DFT results

Q: What does HSE06 give for SrTa4O11 (space group P6322)?
A: The net spin moment is 0.0 μB per atom.

Task: estimate the r²SCAN result for NaAlSi2N4 (space group #7).
Answer: bulk modulus B0 195 GPa